- amorphous HfO2 with 6.7 F per nm², surface Hf atom (bonded to 5 O and F, and to N of the adsorbate; 3.4 Å below the adsorbate-free surface's top heavy atom) beside intact adsorbed NF3, coverage 0.84 per nm²: r2SCAN+rVV10 (remark: one small patch, and a learned potential made the glass; the surface is metastable, as it has a lower form; at best metastable, as a reacted form is lower) shortest Hf–O bond length 1.95 Å, max. Hf-O bond distance 2.46 Å, interatomic distance between bonded Hf and F atoms 2.08 Å, interatomic distance of the Hf-N bond (substrate to adsorbate) 2.68 Å